According to HLE17, the (010) face of Bi1 Se6 Sn5 (C2/m) (18.6 Å thick) has a work function φ of 4.4 eV.

According to r2SCAN meta-GGA, a S dopant on a Te site in Sb1 Sc5 Te4 (I4/m) (1 out of 12) has a substitutional energy of -1.7 eV.

At the r²SCAN+rVV10 level, Bi2 Cd1 Sn1 (I$\bar{4}$2d) shows a D(E) averaged from about 0.4 eV below to about 0.4 eV above E$_F$ of 0.141 states/eV per atom.

At the HSE06 hybrid DFT level, the (100) face of Al1 Cu1 Ni2 (I4/mmm) (5.6 Å thick) shows a D(E) averaged from about 0.2 eV below to about 0.2 eV above E$_F$ of 0.242 states/eV per atom.

According to rigid-ion Morse (force field), tetragonal Ba$_2$MgSi$_2$O$_7$ has a volume of 16 Å^3/atom.

According to r²SCAN+D3(BJ), an As dopant on a Bi site in tetradymite-type Bi$_2$Te$_2$Se (1 out of 14) has a substitutional energy of 0.9 eV.

According to r²SCAN+SOC, a Sb dopant on a Ge site (site 2 of 7) in Ge7 S1 Se3 Te3 (Cm) (1 out of 28) (remark: doubtful: it includes the strain energy of another functional's geometry) has a substitutional energy of 0.8 eV.

According to DFT (PBEsol), a (010)-oriented slab of Fe2 O7 P1 V1 (~8 Å slab cut parallel to {11-20} of the hexagonal parent structure, with S occupying the outermost O sites) has an average nearest-neighbor distance of 1.717 Å, a geometric thickness (center to center of the outermost atoms) of 8.159 Å and a nearest-neighbor distance between a substituted site and the rest of the film of 2.184 Å.

At the BLYP level, the (0001) face of Ca3 In1 N3 (P6$_3$/m) (12.5 Å thick) shows a conduction band minimum below the vacuum level of 2.9 eV.

At the DFT (PBEsol) level, the (110) face of Mo1 Si2 W1 (P4mm) (11.2 Å thick) shows a work function φ of 4.6 eV.

According to HSE06 hybrid DFT, As1 Ga4 In1 Sb4 (Imm2) has a volume of 29 Å^3/atom.

At the PET-OMAD-S (machine-learned potential) level, As1 La2 Pd2 Si1 (P$\bar{6}$m2) shows a volume of 22 Å^3/atom.

At the r²SCAN-L level, a (11-20) film of BaZnGe (about 9 Å thick, with Ca for the outermost Ba) shows a valence band maximum below the vacuum level of 3.9 eV.

At the optB88-vdW level, Bi1 Ca4 F4 Sb3 Se8 (I4mm) (remark: doubtful: it includes the strain energy of another functional's geometry) shows an energy of mixing ΔE$_{mix}$ (reference states: CaBiSe$_2$F and CaSbSe$_2$F, both in space group P4/nmm) of 0.712 meV atom⁻¹.

At the HSE06 hybrid DFT level, a Cu dopant on a Ru site (8-fold site) in Al4 Co1 Rh1 Ru2 (R3m) (1 out of 8) (remark: doubtful: the cells may be in different spin or electronic states, so their differences needn't come from the stated change) shows a D(E) averaged from about 0.4 eV below to about 0.4 eV above E$_F$ of 0.157 states/eV per atom.

According to r2SCAN meta-GGA, Ir4 Sn3 Sr2 Zn1 (P$\bar{4}$m2) has an a of 4.430 Å and a cell parameter along the c axis of 10.91 Å.

According to r2SCAN meta-GGA, the (11$\bar{2}$0) face of Ba2 N1 (R$\bar{3}$m) (5.9 Å thick) has a work function φ of 2.1 eV.

According to r2SCAN meta-GGA, a Sn dopant on a Po site in Hg2 Po1 Te1 (P4/mmm) (1 out of 8) has an a of 4.359 Å, a cell parameter along the c axis of 6.160 Å, an average distance from the impurity site to the 6 nearest atoms of 3.038 Å and a change in average atomic volume of -0.556 %.

According to SevenNet-l3i5 (machine-learned potential), a neutral Ge vacancy (site 1 of 2) in 4H-GeC (P63mc) (32-atom cell, C-rich) has a formation enthalpy of 6.2 eV.

At the rVV10 level, a 2D sheet of S8 Sn3 Ta1 (C2/m) (1 monolayer) shows a D(E) averaged from about 0.2 eV below to about 0.2 eV above E$_F$ of 0.169 states/eV per atom.

At the DFT (PBEsol) level, the (10$\bar{1}$0) face of Al3 Au1 Pt2 Zr3 (P$\bar{6}$2m) (17.7 Å thick) shows a surface energy γ of 2.1 J/m2.

According to DFT (PBEsol), the (110) face of Al3 Cu1 Ru1 (I4mm) (6.6 Å thick) has a work function φ of 4.6 eV.

At the SevenNet-l3i5 (machine-learned potential) level, a neutral Ge monovacancy in Ca1 Ge2 Pd1 Pt1 (I$\bar{4}$m2) (25-atom supercell, referenced to the pure elements) shows a formation enthalpy of 1.0 eV.

At the AM05 level, a neutral Nb vacancy in NbTi2Si3C6 (P3m1) (48-atom cell) shows a D(E) averaged from about 0.4 eV below to about 0.4 eV above E$_F$ of 0.167 states/eV per atom.

According to DFT (PBEsol), a Na dopant on a Ca site in Ba1 Ca1 S2 (P6$_3$/mmc) (1 out of 8) has a substitutional energy of 3.7 eV.

At the HSE06 hybrid DFT level, neutral Pd on the Zn site in Cu1 Pd1 Zn2 (Fm$\bar{3}$m) (supercell size: 32 atoms) shows a D(E) averaged from about 0.4 eV below to about 0.4 eV above E$_F$ of 0.275 states/eV per atom.

At the DFT (PBEsol) level, Cr1 Zn8 (I4/mmm) shows a computed E$_g$ of 0.0 eV.

According to r²SCAN+SOC, a neutral Cu monovacancy (site 2 of 2) in Cu2 Nb1 (P6$_3$/mmc) (supercell size: 36 atoms) has a D(E) averaged from about 0.4 eV below to about 0.4 eV above E$_F$ of 1.080 states/eV per atom.

According to r2SCAN meta-GGA, a neutral Ni-on-Cu antisite (site 2 of 4) in Pt2NiCu9 (Cmmm) (24-atom cell) has a D(E) averaged from about 0.4 eV below to about 0.4 eV above E$_F$ of 0.645 states/eV per atom.

According to GAM, the (001) face of Al1 Fe2 (I4$_1$/amd) (5.6 Å thick) has a D(E) averaged from about 0.2 eV below to about 0.2 eV above E$_F$ of 0.566 states/eV per atom, a spin polarization P close to the Fermi level of -52.74 % and a largest single-site spin moment (m$_{max}$) of 2.646 μB.

At the DFT (PBEsol) level, an In dopant on a Mn site in a sheet of Cl3 H1 Mn1 (1 out of 6) (remark: not the ground state) shows a valence band maximum below the vacuum level of 5.3 eV.

At the HSE06 hybrid DFT level, the (110) face of Y1 Zn2 Zr1 (P4/mmm) (4.8 Å thick) shows a computed E$_g$ of 0.0 eV.